DFT results

Within r2SCAN+rVV10, the reaction HfCl4 → HfCl3* + Cl* at a full inhibitor layer of 1,3-dimethylimidazol-2-ylidene (bound by IMe → C5H7N2* + ½ H2; 3.4 per nm²), less one molecule per cell, on Cu (111), bare (1.48 nm² cell) (remark: the inhibitors move aside, over an unknown barrier) is found to have a length of the reacting Hf–Cl bond in the transition-state structure of 3.58 angstrom, a length of the reacting Hf–Cu bond in the transition-state structure of 2.63 angstrom and a length of the reacting Cl–Cu bond in the transition-state structure of 2.84 angstrom.